| Compound | Case | Functional | Hirshfeld atomic charge of Fe [e] | Hirshfeld charge per carbonyl ligand [e] | net Hirshfeld charge of the pyridine ligand [e] | Hirshfeld spin on Fe | Hirshfeld spin density on each carbonyl ligand | Hirshfeld Nα − Nβ on the pyridine ligand |
|---|---|---|---|---|---|---|---|---|
| gaseous Fe(CO)3(py)⁻ | doublet, anion of: tricarbonyl(pyridine)iron | ωB97X-D3(BJ) | -0.01 | -0.18 | -0.46 | 1.84 | -0.03 | -0.73 |